DFT results

beta-gallium oxide (space group C2/m), complex of Zn on the Ga site and F on the O site, charge 0, on the O site with 3 Ga at 1.84 to 1.94 Å and the Ga site with 4 O at 1.84 to 1.87 Å, atom: Zn with 3 O at 1.87 to 1.90 Å and 1 F at 2.09 Å, part of the defect by r2SCAN ΔSCF (remark: such values missed their lab check, which had only other elements) → core-level Zn 2p binding-energy shift (relative to Zn on Ga's site at charge -1) 0.98 eV, initial-state part of the Zn 2p shift (relative to Zn on Ga's site at charge -1) 1.22 eV, final-state (screening) part of the Zn 2p shift (relative to Zn on Ga's site at charge -1) -0.24 eV
Ta(CH<sub>3</sub>OH)(CH<sub>3</sub>O)<sub>4</sub>(NH<sub>2</sub>)* dissociation into Ta(CH<sub>3</sub>O)<sub>4</sub>(NH<sub>2</sub>)* + CH<sub>3</sub>OH* on the nitrogen-terminated (10-11) surface of ε-TaN by harmonic transition-state theory on rev-vdW-DF2 (remark: this method missed its lab check on barriers; a bond is so stretched that an adsorbate may be little more than its pieces) → log10 of the backward rate constant in s⁻¹ (300 °C, per site at unit coverages) -3.0
sapphire (alumina), Os on the Al site, spin-1 center in the +1 charge state, symmetry close to C1 by r2SCAN on HSE06 geometries (remark: not fully relaxed) → net spin on all the Al atoms 0.04 electrons, net spin on all the O atoms 0.52 electrons, net spin on all the Os atoms 1.44 electrons
amorphous SiO2 with 4.1 OH per nm², band of the symmetric C-H stretch of CH2 bonded to C and N (2 modes per cell) at the reacting site before the step O-H* + (O)2Hf(NEtMe)2* → (O)3Hf(NEtMe)* + HNEtMe (earlier: Hf(NEtMe)4 binds at O-H and loses NEtMe as HNEtMe, then the grafted group loses NEtMe as HNEtMe to another O-H), 1.5 nm² cell by r2SCAN+rVV10 (remark: such values missed their lab check in r2SCAN+rVV10; one small patch, and a learned potential made the glass) → harmonic wavenumber (intensity-weighted mean) 2956 cm-1, anharmonic wavenumber (Morse estimate) 2820 cm-1, harmonic wavenumber with D in place of H 2150 cm-1